Simulation summary

## Y/V co-substituted Pca2₁ ZrO2 (Y on 3.12% of cation sites, V on 3.12% of cation sites), stress-free, one quasi-random Zr30YVO64 cell, single domain, axis 1 the long one and 3 along the polarization as counted from fluorite
hybrid DFT (HSE06) results
remark: not checked against measurements
piezoelectric coefficient e33: -1.52 C m⁻²
piezoelectric coefficient e31: -2.39 C m⁻²
piezoelectric coefficient e32: -1.86 C m⁻²
piezoelectric coefficient e15: -0.49 C m⁻²
piezoelectric coefficient e24: 0.64 C m⁻²

## polar Pca2₁ phase of HfO2 with 3.12 cat.% Mg and compensating vacancies on 1.56% of O sites, (001) film at -2% biaxial strain, one quasi-random Hf31MgO63 cell, single domain, axis 1 the long one and 3 along the polarization as counted from fluorite
DFT (r2SCAN) results
remark: not checked against measurements
piezoelectric coefficient e33: -0.49 C m⁻²
piezoelectric coefficient e31: -0.84 C m⁻²
piezoelectric coefficient e32: -1.39 C m⁻²
piezoelectric coefficient e15: -0.06 C m⁻²
piezoelectric coefficient e24: 0.75 C m⁻²

## wurtzite-type ZnO with magnesium substituted on 25% of the cation sites, stress-free, one quasi-random Zn36Mg12O48 cell, single domain
hybrid DFT (HSE06) results
remark: not checked against measurements
piezoelectric coefficient e33: 1.27 C m⁻²
piezoelectric coefficient e31: -0.58 C m⁻²
piezoelectric coefficient e15: -0.43 C m⁻²
e31,f: -1.21 C m⁻²

## Y–Ge co-doped polar o-phase ZrO2 (Pca2_1) with Y on 6.25% and Ge on 3.12% of cation sites, compensated by vacancies on 1.56% of O sites, stress-free, one quasi-random Zr29Y2GeO63 cell, single domain, axis 1 the long one and 3 along the polarization as counted from fluorite
DFT (r2SCAN) results
remark: not checked against measurements; functionals disagree widely
piezoelectric coefficient e33: -0.89 C m⁻²

## polar orthorhombic (Pca21) ZrO2 with Sc on 6.25% of the cation sites and compensating vacancies on 1.56% of the O sites, (111) film at -1% biaxial strain, one quasi-random Zr30Sc2O63 cell, single domain, axis 1 the long one and 3 along the polarization as counted from fluorite
DFT (r2SCAN) results
remark: not checked against measurements
piezoelectric coefficient e33: -1.34 C m⁻²
piezoelectric coefficient e31: -1.29 C m⁻²
piezoelectric coefficient e32: -1.72 C m⁻²
piezoelectric coefficient e15: -0.19 C m⁻²
piezoelectric coefficient e24: 0.73 C m⁻²

## Mg-Si co-doped wurtzite AlN with 16.7% Mg and 16.7% Si on the cation sites, (0001) film at +2% biaxial strain, one quasi-random Al32Mg8Si8N48 cell, single domain
DFT (LDA) results
remark: not checked against measurements
piezoelectric coefficient e33: 2.02 C m⁻²
piezoelectric coefficient e31: -0.53 C m⁻²
piezoelectric coefficient e15: -0.22 C m⁻²
e31,f: -1.32 C m⁻²

## wurtzite Al0.75Sc0.25N with Zn on 8.33% of the cation sites and Si on 8.33% of the cation sites, stress-free, one quasi-random Al28Sc12Si4Zn4N48 cell, single domain
DFT-PBEsol results
remark: not checked against measurements
piezoelectric coefficient e33: 2.24 C m⁻²
piezoelectric coefficient e31: -0.71 C m⁻²
piezoelectric coefficient e15: -0.31 C m⁻²
e31,f: -1.91 C m⁻²

## polar orthorhombic (Pca21) Hf0.5Zr0.5O2 with Gd on 12.5% of the cation sites, Ti on 6.25% of the cation sites and compensating vacancies on 3.12% of the O sites, stress-free, one quasi-random Hf13Zr13Gd4Ti2O62 cell, single domain, axis 1 the long one and 3 along the polarization as counted from fluorite
DFT-PBEsol results
remark: not checked against measurements; the polar phase is strongly distorted
piezoelectric coefficient e33: -0.66 C m⁻²
piezoelectric coefficient e31: -0.54 C m⁻²
piezoelectric coefficient e32: -0.58 C m⁻²
piezoelectric coefficient e15: 0.05 C m⁻²
piezoelectric coefficient e24: 0.74 C m⁻²

## polar orthorhombic (Pca21) HfO2 with N on 1.56% of the anion sites and F on 1.56% of the anion sites, stress-free, Hf32O62NF cell, single domain, axis 1 the long one and 3 along the polarization as counted from fluorite
r²SCAN+rVV10 results
remark: not checked against measurements
piezoelectric coefficient e33: -1.27 C m⁻²
piezoelectric coefficient e31: -1.53 C m⁻²
piezoelectric coefficient e32: -1.40 C m⁻²
piezoelectric coefficient e15: -0.24 C m⁻²
piezoelectric coefficient e24: 0.61 C m⁻²

## polar Pca2₁ phase of Hf0.5Zr0.5O2 with 12.5 cat.% Ce, (001) film at +2% biaxial strain, one quasi-random Hf14Zr14Ce4O64 cell, single domain, axis 1 the long one and 3 along the polarization as counted from fluorite
r²SCAN+rVV10 results
remark: not checked against measurements
piezoelectric coefficient e33: -2.34 C m⁻²
piezoelectric coefficient e31: -2.95 C m⁻²
piezoelectric coefficient e32: -1.96 C m⁻²
piezoelectric coefficient e15: -0.50 C m⁻²
piezoelectric coefficient e24: 0.48 C m⁻²

## Sc/Nb co-substituted Pca2₁ HfO2 (Sc on 6.25% of cation sites, Nb on 6.25% of cation sites), stress-free, one quasi-random Hf28Sc2Nb2O64 cell, single domain, axis 1 the long one and 3 along the polarization as counted from fluorite
DFT (r2SCAN) results
remark: not checked against measurements
piezoelectric coefficient e33: -1.28 C m⁻²
piezoelectric coefficient e31: -2.08 C m⁻²
piezoelectric coefficient e32: -1.55 C m⁻²
piezoelectric coefficient e15: -0.34 C m⁻²
piezoelectric coefficient e24: 0.66 C m⁻²

## wurtzite-type AlN with scandium substituted on 20.8% of the cation sites, stress-free, one quasi-random Al38Sc10N48 cell, single domain
DFT (LDA) results
piezoelectric coefficient e33: 2.27 C m⁻²
piezoelectric coefficient e31: -0.76 C m⁻²
piezoelectric coefficient e15: -0.32 C m⁻²
e31,f: -1.94 C m⁻²